Computed values

## Sr3PtAl2InSn2 (Amm2)
DFT (LDA) results
remark: doubtful: it includes the strain energy of another functional's geometry
formation energy per atom: -0.62 eV per atom

## RuBi₂O₆ (C2/m), silicon substitutional on bismuth (8-fold site), 1-in-8 replacement
DFT-r2SCAN results
remark: doubtful: the result may have an error that comes from the set-up or the analysis
mean dopant-site bond length (CN = 8): 2.226 Å

## (010) ordered Hf₀.₅ZrTi₀.₅N surface (Amm2), 11.4 Å thick film
DFT-PBEsol results
surface energy: 2.44 J m-2

## ZrSi₂O₆ (C2/c), germanium substitutional on silicon, 1-in-8 replacement
HISS results
calculated largest eigenvalue gap in the neighborhood of the Fermi level: 7.822 eV
calculated occupied-unoccupied gap: 7.822 eV

## Ir₄Ru (I4/m)
DFT-r2SCAN results
mean atomic volume: 14.1 Å3/atom

## Ta₈Nb (I4/mmm)
DFT-r2SCAN results
a-axis lattice constant: 9.915 Å
cell parameter along the c axis: 3.306 Å

## CN (Pnnm), arsenic substitutional on carbon, 1-in-16 replacement
vdW-DF-C09 results
total spin magnetic moment of the cell: 1 μB
largest on-site spin moment: 0.275 μB

## ordered Sn₀.₂₅Ge₀.₂₅Si₀.₅O₂ (P-4)
DFT-HSE06 results
calculated largest eigenvalue gap in the neighborhood of the Fermi level: 5.746 eV
calculated occupied-unoccupied gap: 5.746 eV

## ordered Ba₀.₅Sr₀.₅PtTe (Imm2)
DFT-r2SCAN results
mean atomic volume: 27.9 Å3/atom

## Ba2IrO4 (I4/mmm), Fe substituting for Ir, 1 in 5
DFT-r2SCAN results
largest on-site spin moment: 3.913 μB

## (10-10) GaAl₂As₃ surface (P6₃mc), 6.9 Å thick film
PBEsol+D3(BJ) results
calculated minimum direct energy gap: 1.400 eV

## VMo2S4 (P-1), Cr substituting for Mo, 1 in 8
PBEsol+DMFT results
remark: doubtful: the cells may differ in a second way, such as a distortion that only some of them made, so their differences needn't come from the stated change
largest persistent d-electron local moment in the paramagnet: 2.079 μB
largest instantaneous d-shell magnetic moment: 2.529 μB

## (010) Pt₅NiGe₃ surface (Amm2), 17.3 Å thick film
DFT-r2SCAN results
surface energy: 1.30 J m-2

## SnPb₂TeO₄Br₂ (Amm2)
MS2 results
remark: doubtful: it includes the strain energy of another functional's geometry
formation energy per atom: -1.26 eV per atom

## (010) ordered Rb₀.₅K₀.₅PtO₂ surface (Amm2), 9.5 Å thick film
DFT (LDA) results
remark: doubtful
electron work function: 3.63 eV

## Ta₃Ru (Pm-3n), palladium substitutional on ruthenium, 1-in-8 replacement
DFT-HSE06 results
D(E) averaged from about 0.4 eV below to about 0.4 eV above E_F: 0.450 states/eV per atom